DFT results

compound  symmetry  method  remark  formation energy referenced to the P$\bar{3}$m1 phases of Ba$_3$Zr$_2$PbO$_9$ and Sr$_3$Zr$_2$PbO$_9$ [meV per atom]
Ba$_2$SrZr$_2$PbO$_9$  P$\bar{3}$m1  r²SCAN  doubtful: the cell and its end members may not have kept one structure  0.011
BaSr$_2$Zr$_2$PbO$_9$  P3m1  SCAN  doubtful: the cell and its end members may not have kept one structure  0.121